Simulation summary

DFT-r2SCAN run on Si: the Si(001) surface with 1 B, 1 P and 3 H added, and 1 Si removed, structure 94e8c1 finished: ΔE vs. initial structure = -0.29 eV
PBEsol run on HfO2: monoclinic HfO2 with 1 Ti added, and 1 Hf and 1 O removed, structure dd8de7 finished: ΔE vs. initial structure = -0.50 eV